[r2SCAN meta-GGA] wolframite-type ScNbO4: volume per atom = 11.6 Å3/atom
[r²SCAN+D4] Nb3TeBr3Cl4 [P3m1]: net magnetization = 0.00 Bohr magnetons per atom